Simulation summary

compound, method, remark, result
WO(CH3)Cl3 adsorbed on W(110), rev-vdW-DF2, "some starts fell apart, so it may be short-lived", shortest adsorbate-surface W-W bond length 2.63 angstrom; closest C(ads)–W(surf) contact 2.47 angstrom; closest H(ads)–W(surf) contact 2.01 angstrom; closest Cl(ads)–W(surf) contact 2.44 angstrom; closest O(ads)–W(surf) contact 2.07 angstrom; intra-adsorbate W–C bond length 2.19 angstrom
W(CH3C(CH2)(CH3)N)((CH3)3CN)(N(CH3)2)2 adsorbed on Si-terminated tetragonal WSi2(112), rev-vdW-DF2, -, shortest adsorbate-surface W-W bond length 2.69 angstrom; closest W(ads)–Si(surf) contact 2.78 angstrom; closest C(ads)–Si(surf) contact 1.93 angstrom; closest N(ads)–Si(surf) contact 1.75 angstrom; maximum C–C bond distance in the adsorbate 1.56 angstrom; maximum W-N bond length within the adsorbate 2.50 angstrom